Formula  Case  Functional  Remark  Result
bare AlN(10-10)  band of the antisymmetric C-H stretch of CH3 bonded to N (mixed with the C-H stretch of CH3 bonded to N; the 2nd highest in wavenumber of 3 such; 7 modes per cell) at the reacting site after the step Hf(NMe2)4 → Hf(NMe2)3* + NMe2*, 0.9 nm² cell  rev-vdW-DF2  the product may have lower forms  ⟨d⟩ of the stretching bonds 1.108 Å
hydroxylated m-HfO₂(1̄11) with 2.3 terminal and 2.3 bridging OH groups per nm²  band of the Zr-O stretch of OH bonded to Hf and Zr (mixed with the bend of OH bonded to Hf and Zr; one mode per cell) at the reacting site after the step O-H* + ZrCl4 → O-ZrCl3* + HCl, 1.3 nm² surface cell  rev-vdW-DF2  the product may have lower forms  ⟨d⟩ of the stretching bonds 2.079 Å
β-Si₃N₄(0001) with surface densities of 6.0 nm⁻² for NH₂ and 6.0 nm⁻² for NH  band of the antisymmetric N-H stretch of weakly hydrogen-bonded NH2 bonded to Hf and Si (one mode per cell) at the reacting site before the step N-HfCl2(NH2)* + NH3 → N-HfCl(NH2)2* + HCl (earlier: HfCl4 binds at N-H and loses Cl as HCl, then NH3 replaces the grafted group's Cl with NH2, releasing HCl), 1.5 nm² surface cell  rev-vdW-DF2  -  ⟨d⟩ of the stretching bonds 1.022 Å
SiO₂(101) (α-cristobalite, 4.9 single silanols/nm²)  band of the symmetric Hf-Cl stretch of Cl bonded to Hf (one mode per cell) at the reacting site after the step Zn-O-H* + HfCl4 → Zn-O-HfCl3* + HCl (earlier: ZnMe2 binds at O-H and loses Me as CH4, then H2O replaces the grafted group's Me with OH, releasing CH4), 1.6 nm² surface cell  PBEsol  the product may have lower forms  ⟨d⟩ of the stretching bonds 2.325 Å
dimerized Ge(100)-(2×1) slab with one Ge–SH and one Ge–H bond per dimer (all Ge–SH on the same side of the row)  band of the Ge-S stretch of SH bonded to Ge and Hf (one mode per cell) at the reacting site after the step S-H* + HfCl4 → S-HfCl3* + HCl, 1.3 nm² surface cell  r²SCAN+rVV10  the product may have lower forms  ⟨d⟩ of the stretching bonds 2.333 Å; Cartesian IFC between the bonded atoms in the bond direction 6.7 eV/Å²
otherwise H-passivated (110) surface of Si  band of the Si-H stretch of SiH bonded to Ge and two Si (one mode per cell) beside the reacting site before the step SiH2Cl2(g) → SiHCl2* + H* (at two bonded surface atoms (bare Ge and bare Ge)), 1.3 nm² surface cell  r²SCAN+rVV10  -  ⟨d⟩ of the stretching bonds 1.497 Å; Cartesian IFC between the bonded atoms in the bond direction 15.6 eV/Å²
ZB ZnS(110) at a coverage of 1 H₂S per top-layer Zn (2/3 as H₂S*, 1/3 as SH* + H*)  band of the S-H stretch of hydrogen-bonded SH2 bonded to Zn (the lower in wavenumber of 2 such; one mode per cell), 1.2 nm² surface cell  PBEsol  -  ⟨d⟩ of the stretching bonds 1.424 Å
clean Ni(111)  band of the symmetric Ni-Cl stretch of Cl bonded to three Ni (mixed with the motion of the slab's own bonds; one mode per cell) at the reacting site after the step MoO2Cl2 → MoO2Cl* + Cl*, 0.8 nm² surface cell  rev-vdW-DF2  the product may have lower forms  ⟨d⟩ of the stretching bonds 2.275 Å
amorphous InGaZnO4 with 6.9 OH per nm²  band of the O-H stretch of hydrogen-bonded OH bonded to Ga and In (one mode per cell) at the reacting site before the step O-MoO2Cl* + H2O → O-MoO2(OH)* + HCl (earlier: MoO2Cl2 binds at O-H and loses Cl as HCl), 1.2 nm² cell  r²SCAN+rVV10  one small patch, and a learned potential made the glass  ⟨d⟩ of the stretching bonds 0.983 Å; Cartesian IFC between the bonded atoms in the bond direction 39.7 eV/Å²; H···O hydrogen bond distance 1.75 Å
(0001)-oriented α-Al₂O₃ with a hydroxylated surface (15.3 bridging OH sites/nm²)  band of the O-H stretch of hydrogen-bonded OH bonded to two Al (the higher in wavenumber of 2 such; one mode per cell) at the reacting site before the step O-SiMe3* + ZnEt2 → O-ZnEt* + SiMe3Et (earlier: SiMe3(NMe2) binds at O-H and loses NMe2 as HNMe2), 1.4 nm² surface cell  r²SCAN+rVV10  -  ⟨d⟩ of the stretching bonds 0.956 Å; Cartesian IFC between the bonded atoms in the bond direction 50.2 eV/Å²; H···C hydrogen bond distance 2.00 Å
clean Mo(110)  band of the C-H stretch of CH3 bonded to In and Mo (the higher in wavenumber of 2 such; one mode per cell) at the reacting site after the step InMe3 → InMe2* + Me*, 1.1 nm² surface cell  r²SCAN+rVV10  the product may have lower forms  ⟨d⟩ of the stretching bonds 1.093 Å; Cartesian IFC between the bonded atoms in the bond direction 30.4 eV/Å²